DFT results

At the DFT (r2SCAN) level, an In atom (bonded to 4 O; to 5 O without the defect; 2.27 Å from the defect) at an O vacancy (charge +2; the missing O was bonded to 2 In, 1 Ga and 1 Zn; nearest metals In at 2.3 Å, Zn at 2.4 Å, In at 2.4 Å, Ga at 2.7 Å and Zn at 3.2 Å) in a-InGaZnO₄ cooled at a rate of 3 × 10¹² K/s (remark: not checked against measurements; a learned potential made the glass; without the cell's charged background, about 0.2 eV higher per unit of positive charge; with the core hole its sign may differ) shows an initial-state In 1s binding-energy shift (relative to its element's mean in the defect-free film) of 0.65 eV and an initial-state In 1s binding-energy shift (relative to the same atom without the defect) of 0.60 eV.